Crystal, Space group, Method, Result
tetragonal AlB₂Ir₅Zr₂, P4/mbm, DFT (r2SCAN), states at Fermi level with spin-orbit coupling 0.32 per eV per atom; cohesive energy with spin-orbit coupling 6.79 eV/atom
NiPd2Sn4, C2/m, DFT (r2SCAN), states at Fermi level with spin-orbit coupling 0.40 per eV per atom
tetragonal AlAu₂BaGe, P4/nmm, DFT (r2SCAN), states at Fermi level with spin-orbit coupling 0.43 per eV per atom
trigonal InMg₂Sb₂, P3̄m1, r2SCAN+rVV10, states at Fermi level with spin-orbit coupling 0.33 per eV per atom